{"compound": "AgGa6", "space_group": "P4/mmm", "system": "Sn substituting for Ga (12-fold site), 1 in 24", "method": "vdW-DF3-opt2", "remark": "doubtful: it includes the strain energy of another functional's geometry", "energy of substitution [eV]": 0.20}
{"compound": "SrZn2F6", "space_group": "P-31m", "system": "neutral F vacancy, 27-atom cell", "method": "DD-RSH-CAM", "theoretical widest band gap in the vicinity of the Fermi level [eV]": 6.036, "theoretical E_gap (HOMO-LUMO) [eV]": 3.977, "net μ_spin per cell [μB]": 1, "maximum atom-resolved spin moment [μB]": 0.078}
{"compound": "orthorhombic ZrTiSi2", "space_group": "#31", "system": "(100)-oriented surface, 5.6 Å thick film", "method": "DFT-LDA", "remark": "doubtful: it includes the strain energy of another functional's geometry", "surface energy [J m-2]": 2.20}
{"compound": "Ca4RhAu3", "space_group": "R-3m", "method": "r2SCAN+D3(BJ)+SOC", "density of electronic states g(E) within roughly 0.2 eV on either side of the Fermi level [states/eV per atom]": 0.503}
{"compound": "orthorhombic Ni2InSn", "space_group": "#25", "system": "neutral Ni-on-Sn antisite (Ni_Sn) (site 2 of 3), simulation box of 24 atoms", "method": "hybrid DFT (HSE06)", "density of electronic states g(E) within roughly 0.4 eV on either side of the Fermi level [states/eV per atom]": 0.245, "spin polarisation near the Fermi level [%]": 7.44, "net μ_spin per cell [μB]": 4.333, "maximum atom-resolved spin moment [μB]": 1.493}
{"compound": "cubic Ta4Ni3PtSi4", "space_group": "#215", "method": "DFT-LDA", "remark": "doubtful: it includes the strain energy of another functional's geometry", "formation energy from the elements [eV atom⁻¹]": -0.37}
{"compound": "SrIr2Ge2", "space_group": "I4/mmm", "system": "(100) surface, 6.3 Å film", "method": "rVV10", "remark": "doubtful", "density of electronic states g(E) within roughly 0.2 eV on either side of the Fermi level [states/eV per atom]": 0.510}
{"compound": "Zn2SiO4-V", "system": "Cu replacing Si (Cu_Si), 1 of 4 replaced", "method": "DFT (r2SCAN)", "a-axis lattice constant [Å]": 5.742, "b-axis length [Å]": 11.65, "c lattice constant [Å]": 8.391, "mean distance between the dopant and its 4 nearest neighbours [Å]": 1.866, "per-atom volume change ΔV/V0 [%]": 1.454}